Within r2SCAN+rVV10, monoclinic BiNO₆Se (space group C2/c) is found to have a per-atom electron population of the occupied Bi(6s) states of 1.9, a barycentre of the filled part of the Bi 6s band referenced to the valence band edge E_v of -7.99 eV, a per-atom electron population of the occupied Bi(6p) states of 1.3, a barycentre of the filled part of the Bi 6p band referenced to the valence band edge E_v of -4.12 eV, a per-atom electron population of the occupied N(2p) states of 1.8 and a barycentre of the filled part of the N 2p band referenced to the valence band edge E_v of -7.90 eV. trigonal Al₂Co₂Ge (space group P-3m1) was studied in DFT-r2SCAN, where its per-atom electron population of the occupied Co(3d) states equals 8.1, its barycentre of the filled part of the Co 3d band referenced to the Fermi energy equals -1.69 eV, its per-atom electron population of the occupied Al(3p) states equals 2.2, its barycentre of the filled part of the Al 3p band referenced to the Fermi energy equals -3.75 eV, its per-atom electron population of the occupied Ge(4s) states equals 1.3 and its barycentre of the filled part of the Ge 4s band referenced to the Fermi energy equals -9.54 eV.